Computed values

| crystal | case | functional | remark | result |
|---|---|---|---|---|
| splitting of chemisorbed Ta(C<sub>2</sub>H<sub>5</sub>)F<sub>4</sub> into adsorbed Ta(C<sub>2</sub>H<sub>4</sub>)F<sub>4</sub> and a hydrogen adatom on Al-terminated Al<sub>3</sub>Ta(110) | - | harmonic transition-state theory on rev-vdW-DF2 | this method missed its lab check on barriers; the barrier may be too low, as DFT didn't follow the whole path | log10 of the forward rate constant in s⁻¹ (200 °C) 5.3; log10 of the forward rate constant in s⁻¹ (300 °C) 6.6; log10 of the forward rate constant in s⁻¹ (400 °C) 7.5; log10 of the backward rate constant in s⁻¹ (300 °C, per site at unit coverages) 8.4 |
| scission of surface-bound CC(CF<sub>3</sub>)O into surface-bound CF<sub>3</sub>CO and a carbon adatom on Ir(111) | - | harmonic transition-state theory on optB88-vdW//rev-vdW-DF2 | the same calculation in rev-vdW-DF2 missed its lab check on barriers | log10 of the forward rate constant in s⁻¹ (200 °C) 6.4; log10 of the forward rate constant in s⁻¹ (300 °C) 7.5; log10 of the forward rate constant in s⁻¹ (400 °C) 8.4; log10 of the backward rate constant in s⁻¹ (300 °C, per site at unit coverages) 6.1 |
| the reaction EtCpH* → (EtCp)* + H* on Al/Co-terminated CoAl(110) | EtCpH: 1-ethylcyclopentadiene | harmonic transition-state theory on r²SCAN+rVV10//rev-vdW-DF2 | the same calculation in rev-vdW-DF2 missed its lab check on barriers; the slab's lower magnetic state isn't used | log10 of the forward rate constant in s⁻¹ (200 °C) 7.3; log10 of the forward rate constant in s⁻¹ (300 °C) 8.5; log10 of the forward rate constant in s⁻¹ (400 °C) 9.4; log10 of the backward rate constant in s⁻¹ (300 °C, per site at unit coverages) 4.7; log10 of the reaction probability per collision from the gas (300 °C) 0.0 |
| CH<sub>3</sub>CH* → CH<sub>3</sub>* + CH* on Mo(110) | - | harmonic transition-state theory on RPBE//rev-vdW-DF2 | - | log10 of the forward rate constant in s⁻¹ (200 °C) 3.7; log10 of the forward rate constant in s⁻¹ (300 °C) 5.5; log10 of the forward rate constant in s⁻¹ (400 °C) 6.7; log10 of the backward rate constant in s⁻¹ (300 °C, per site at unit coverages) -2.0 |
| the reaction CCHCHCCHC* → CCHCHC* + CHC* on Ru(0001) precovered with 9.8 O per nm² | 1.02 nm² cell | harmonic transition-state theory on r²SCAN+rVV10//rev-vdW-DF2 | the same calculation in rev-vdW-DF2 missed its lab check on clean surfaces' barriers; the layer rearranges into a higher form than its reference, and a lower one may exist; the barrier may be too low, as DFT didn't follow the whole path | log10 of the forward rate constant in s⁻¹ (200 °C) -2.7; log10 of the forward rate constant in s⁻¹ (300 °C) 0.1; log10 of the forward rate constant in s⁻¹ (400 °C) 2.1; log10 of the backward rate constant in s⁻¹ (300 °C, per site at unit coverages) 2.7 |
| reaction Ti(CH3NCH2)(N(CH3)2)Cl2* → Ti(N(CH3)2)Cl2* + CH3NCH2* on Si-terminated C54-TiSi2(111) | - | harmonic transition-state theory on optB88-vdW//rev-vdW-DF2 | the same calculation in rev-vdW-DF2 missed its lab check on barriers; only an estimate, as no saddle converged | log10 of the forward rate constant in s⁻¹ (200 °C) 5.5; log10 of the forward rate constant in s⁻¹ (300 °C) 6.9; log10 of the forward rate constant in s⁻¹ (400 °C) 7.9; log10 of the backward rate constant in s⁻¹ (300 °C, per site at unit coverages) 2.1 |
| reaction CH<sub>2</sub>C(CH<sub>2</sub>)NC(CH<sub>2</sub>)N* → CH<sub>2</sub>C(CH<sub>2</sub>)N* + CH<sub>2</sub>CN* on Ni-terminated δ-Ni<sub>2</sub>Si(100) (axes b < a < c) | - | harmonic transition-state theory on optB88-vdW//rev-vdW-DF2 | the same calculation in rev-vdW-DF2 missed its lab check on barriers | log10 of the forward rate constant in s⁻¹ (200 °C) 3.2; log10 of the forward rate constant in s⁻¹ (300 °C) 5.1; log10 of the forward rate constant in s⁻¹ (400 °C) 6.5; log10 of the backward rate constant in s⁻¹ (300 °C, per site at unit coverages) -0.9 |
| reaction Al(Me-amd)(CH3)* → Al(Me-amd)* + CH3* on Co(0001) | Me-amd: N,N'-dimethylacetamidinate | harmonic transition-state theory on rev-vdW-DF2 | this method missed its lab check on barriers | log10 of the forward rate constant in s⁻¹ (200 °C) -4.6; log10 of the forward rate constant in s⁻¹ (300 °C) -2.1; log10 of the forward rate constant in s⁻¹ (400 °C) -0.3; log10 of the backward rate constant in s⁻¹ (300 °C, per site at unit coverages) -3.8 |
| the reaction MoH2(cyclo[CCHCHCHCH])(Cp)* → MoH2(Cp)* + cyclo[CCHCHCHCH]* on Si-terminated tetragonal MoSi2(112) | - | harmonic transition-state theory on rev-vdW-DF2 | this method missed its lab check on barriers; the barrier may be far too high, as the path may not begin at the reactant's lowest pose; an earlier saddle may be higher; no saddle, and the path may rise further | log10 of the forward rate constant in s⁻¹ (200 °C) 2.7; log10 of the forward rate constant in s⁻¹ (300 °C) 4.7; log10 of the forward rate constant in s⁻¹ (400 °C) 6.1; log10 of the backward rate constant in s⁻¹ (300 °C, per site at unit coverages) 1.1 |
| elementary step CHCHCC* → C<sub>2</sub>H<sub>2</sub>* + C2* on IrAl(110) with mixed Al/Ir termination | - | harmonic transition-state theory on r²SCAN+rVV10//rev-vdW-DF2 | the same calculation in rev-vdW-DF2 missed its lab check on barriers | log10 of the forward rate constant in s⁻¹ (200 °C) -1.5; log10 of the forward rate constant in s⁻¹ (300 °C) 1.0; log10 of the forward rate constant in s⁻¹ (400 °C) 2.7; log10 of the backward rate constant in s⁻¹ (300 °C, per site at unit coverages) -2.3 |
| splitting of chemisorbed CH<sub>3</sub>Br into adsorbed CH<sub>3</sub> and a bromine adatom on Si-terminated Mo<sub>3</sub>Si(110) | - | harmonic transition-state theory on optB88-vdW//rev-vdW-DF2 | the same calculation in rev-vdW-DF2 missed its lab check on barriers | log10 of the forward rate constant in s⁻¹ (200 °C) 4.2; log10 of the forward rate constant in s⁻¹ (300 °C) 5.8; log10 of the forward rate constant in s⁻¹ (400 °C) 6.9; log10 of the backward rate constant in s⁻¹ (300 °C, per site at unit coverages) -5.8; log10 of the reaction probability per collision from the gas (300 °C) -4.4 |
| Cp(ads) → cyclo[CCHCHCHCH](ads) + H(ads) on the Rh(211) surface | - | harmonic transition-state theory on optB88-vdW//rev-vdW-DF2 | the same calculation in rev-vdW-DF2 missed its lab check on barriers | log10 of the forward rate constant in s⁻¹ (200 °C) 5.2; log10 of the forward rate constant in s⁻¹ (300 °C) 6.7; log10 of the forward rate constant in s⁻¹ (400 °C) 7.7; log10 of the backward rate constant in s⁻¹ (300 °C, per site at unit coverages) 7.2 |
| reaction Ti(CH3CH(CH2)CH3)(N(CH3)2)2Cl* → Ti(N(CH3)2)2Cl* + CH3CH(CH2)CH3* on Al-terminated Al3Ti(110) | - | harmonic transition-state theory on RPBE//rev-vdW-DF2 | - | log10 of the forward rate constant in s⁻¹ (200 °C) 10.3; log10 of the forward rate constant in s⁻¹ (300 °C) 10.9; log10 of the forward rate constant in s⁻¹ (400 °C) 11.2; log10 of the backward rate constant in s⁻¹ (300 °C, per site at unit coverages) -0.2 |
| surface reaction Al(CH<sub>3</sub>)<sub>3</sub>F* → Al(CH<sub>3</sub>)<sub>3</sub>* + F* on the Al-terminated γ-TiAl(110) surface | - | harmonic transition-state theory on RPBE//rev-vdW-DF2 | the surface itself rearranges; DFT didn't follow the whole path; further bonds break past the saddle | log10 of the forward rate constant in s⁻¹ (200 °C) -1.0; log10 of the forward rate constant in s⁻¹ (300 °C) 1.2; log10 of the forward rate constant in s⁻¹ (400 °C) 2.7; log10 of the backward rate constant in s⁻¹ (300 °C, per site at unit coverages) 5.6 |
| TiBr_ad → Ti_ad + Br_ad on TiN (100) (N/Ti termination) | - | harmonic transition-state theory on rev-vdW-DF2 | this method missed its lab check on barriers | log10 of the forward rate constant in s⁻¹ (200 °C) 2.1; log10 of the forward rate constant in s⁻¹ (300 °C) 3.9; log10 of the forward rate constant in s⁻¹ (400 °C) 5.2; log10 of the backward rate constant in s⁻¹ (300 °C, per site at unit coverages) 12.8 |
| conversion of adsorbed Al(CH3)2Cl and adsorbed RuCl4 into adsorbed Al(CH3)2Cl2 and adsorbed RuCl3 on Al-terminated RuAl(100) | - | harmonic transition-state theory on optB88-vdW//rev-vdW-DF2 | the same calculation in rev-vdW-DF2 missed its lab check on barriers; close to its periodic image, so may depend on the cell's size; further bonds break past the saddle | log10 of the forward rate constant in s⁻¹ (200 °C, per site at unit coverages) 4.4; log10 of the forward rate constant in s⁻¹ (300 °C, per site at unit coverages) 5.7; log10 of the forward rate constant in s⁻¹ (400 °C, per site at unit coverages) 6.6 |